crystal & symmetry & system & theory & remark & result \\
\hline
MgO$_5$Te$_2$ & Pbcn & Nd substituting for Te (NdTe) & r2SCAN with HSE06 band edges & further charges may be stable & zero-phonon line (ZPL) for electron capture at q = 0 2.56 eV; lattice reorganization energy λ (e⁻ capture, initial q = 0) 1.33 eV; average phonon energy for electron capture in charge state 0 41 meV; lower bound on the Huang–Rhys factor S for electron capture in charge state 0 32.3; classical energy barrier to non-radiative electron capture by the defect in charge state 0 0.29 eV; luminescence band maximum for radiative capture of an electron by the defect with charge 0 1.23 eV \\
Cl$_2$Eu(001) & Pnma & top layer Cl, then Eu, Cl and Cl, from the bulk band edges & r2SCAN+rVV10 & - & electron affinity χ 1.70 eV \\
LuBr3 & R-3 & - & r2SCAN+rVV10 & - & NN Lu–Br separation 2.74 Å \\
HfZrO4 & Pc & Sr on Hf's site, an ordered alloy & PBE0 & the host may rearrange around Sr_Hf(+2); the host may rearrange around Sr_Hf(+1) & (+/2+) defect level above the top of the valence band 0.97 eV \\